Calculated properties

evGW0@r2SCAN run on triclinic Hg₄Cd₂Se₃S₃ (space group P1) finished: calculated E_gap = 0.40 eV
GW (G0W0@HSE06) run on trigonal ZnO (zinc oxide) (space group P3m1), (0001) plane strained biaxially by -2.4% finished: calculated E_gap = 2.98 eV [experiment: unstrained ZnO (adamantine, P63mc): band gap = 3.3 eV (300 K)]
HISS run on Nb4InC2P (space group P-6m2) finished: calculated E_gap = 0.00 eV
B3LYP run on ScIn2AlN4 (space group P2/m) finished: calculated E_gap = 2.52 eV
DFT (PBEsol) run on In5GaAs3Sb3 (space group P3m1) finished: calculated E_gap = 0.00 eV
HSE06 hybrid DFT run on tetragonal MnTa₄ (space group I4/m) finished: calculated E_gap = 0.00 eV
HSE06 hybrid DFT run on BaCaSb (space group P4/nmm) finished: calculated E_gap = 0.00 eV
HSE06 hybrid DFT run on Ruddlesden-Popper Ba2ZrO4 (space group I4/mmm) finished: calculated E_gap = 4.60 eV
HISS run on tetragonal Ti₃NbC₂N₂ (space group I4/mmm), same cell size and shape as HfTi₃C₂N₂ finished: calculated E_gap = 0.00 eV
HSE06 hybrid DFT run on rhombohedral Zn₃HgMgSe₅ (space group R3m) finished: calculated E_gap = 1.30 eV
HSE06 hybrid DFT run on FeB-type HfSi (space group Pnma), +3.38% shear strain between [010] and [100] finished: calculated E_gap = 0.00 eV
DFT-LDA run on rhombohedral BiLiS₂ (space group R-3m) finished: calculated E_gap = 1.18 eV
HSE06+D3(BJ) run on trigonal Pt₂TaSSe₅ (space group P3m1), (0001) plane strained biaxially by -1.6% finished: calculated E_gap = 0.00 eV
HSE06 hybrid DFT run on Al4P3As (space group R-3m) finished: calculated E_gap = 0.00 eV
r2SCAN meta-GGA run on tetragonal In₃AsSb₂ (space group P-4m2) finished: calculated E_gap = 0.00 eV
DD-PBE0 run on BaScAgS2Se (space group Cmcm), at 1 GPa finished: calculated E_gap = 1.97 eV
HSE12s run on tetragonal ZnMgO₂ (space group P4/mmm) finished: calculated E_gap = 4.11 eV [experiment: Mg0.5Zn0.5O (alloy): band gap = 4.5 eV (film, metastable solid solution)]
HSE06 hybrid DFT run on orthorhombic AlCsS₂ (space group Ama2) finished: calculated E_gap = 4.29 eV
HSE06 hybrid DFT run on hexagonal GeSn (space group P-6m2), same cell size and shape as SiSn finished: calculated E_gap = 0.21 eV
DFT (PBEsol) run on orthorhombic Ni₃S (space group Cmcm), (001) plane strained biaxially by +3% finished: calculated E_gap = 0.00 eV
DFT (PBEsol) run on rhombohedral Mn₃V₂Si (space group R-3m) finished: calculated E_gap = 0.00 eV
PBEsol+DMFT run on B19 IrMo (space group Pmma), under uniaxial strain of -3% in the [001] direction finished: calculated E_gap = 0.00 eV [experiment: unstrained IrMo (Pmma): band gap = 0 eV (a metal, no gap)]
HSE06 hybrid DFT run on CsBaSb (space group P4/nmm) finished: calculated E_gap = 1.50 eV
HSE12s run on hexagonal AlTi₆SiC₄ (space group P-6m2) finished: calculated E_gap = 0.00 eV